Calculated properties

Ga2 H4 K3 Mn1 O10 (C2, no. 5) | r2SCAN | formation energy: -1.59 eV/atom
Bi1 Ca1 Fe1 O4 (Pca21, no. 29) | r2SCAN+U | largest atomic moment: 3.87 μB | magnetisation: 0.00 T | lead of parallel spins over the best other order: -169 meV per magnetic atom
O1 Te2 V2 Zn1 (I-4m2, no. 119) | r2SCAN+rVV10 | volume: 20.5 Å³/atom
N15 O3 W10 (Cm, no. 8) | HSE06 | Young's modulus in HSE06: 476 GPa | shear modulus in HSE06: 195 GPa
Ga1 I6 Re1 (P-1, no. 2) | r2SCAN+rVV10 | volume: 41.6 Å³/atom
Au1 In1 Mo1 S4 (P2, no. 3) | r2SCAN+rVV10 | volume: 21.2 Å³/atom
Co5Si3 (I4/mcm), (211) surface | r2SCAN | work function: 4.67 eV
Al1 Mn2 Pd2 Zn1 (P4/mmm, no. 123) | r2SCAN | bulk modulus: 128 GPa
Cr3 Ge1 Sb1 Si1 Ti3 (P-6, no. 174) | r2SCAN | formation energy: -0.43 eV/atom
moganite-type AlPO4 (P2/c) | HSE06 | calculated band gap: 7.71 eV [measured: AlPO4 (phase not stated): optical gap = 8.1 eV]
Fe5 Ni4 Si4 Sr1 (I4/mcm, no. 140) | r2SCAN | shear modulus: 70 GPa | Young's modulus: 181 GPa
beryllium aluminum oxide (BeAl2O4) (Fd-3m, no. 227), (100)-oriented surface | r2SCAN | ionization potential: 6.48 eV
B2 Mo1 N4 Nb1 W1 Zr3 (Amm2, no. 38) | r2SCAN | volume: 11.3 Å³/atom
SrAlSbO4 (P21/c) | r2SCAN | density: 5.03 g/cm³ | energy above competing phases: 120 meV/atom | cohesive energy: 5.31 eV/atom
Ba1 Ge1 Zn1 (P63/mmc, no. 194), (10-13)-oriented surface | r2SCAN | surface energy: 0.76 J/m2
cubic SrTcO3, j: 0.38, double counting: following, bands: pbesol, kelvin: 600 | PBEsol+DMFT at 600 K with J = 0.38 eV | magnetic ions' share of the states at the poorer edge of the gap by DMFT, taken as 0 if there is no gap or a wide band sets it: 0.00 %
B1 Ru2 V1 (P21/c, no. 14) | r2SCAN (remark: the magnetic order is undecided) | largest atomic moment: 0.24 μB | magnetisation: 0.00 T | size of the spin polarisation at Fermi level: 0.00 % | lead of parallel spins over the best other order: -3 meV per magnetic atom
Ga1 Sb3 Sr3 (Cmce, no. 64), without spin polarization | r2SCAN | formation energy: -1.06 eV/atom
Ge1 S4 Ta1 (P3m1, no. 156) | r2SCAN+rVV10 (remark: the magnetic order is undecided) | magnetic moment: 0.12 μB/atom
PtIn2 (Fm-3m) | r2SCAN | formation energy: -0.61 eV/atom
Bi2 Mn1 O6 (P312, no. 149) | r2SCAN | volume: 13.2 Å³/atom
NiMnAl2O6 (R3) | r2SCAN+U | density: 4.87 g/cm³ | energy above competing phases: 53 meV/atom
Cl2 Ni7 O18 Te6 (R-3, no. 148) | r2SCAN+U | formation energy: -1.21 eV/atom
Nb1 O6 V2 (Cmcm, no. 63) | r2SCAN+U | formation energy: -2.49 eV/atom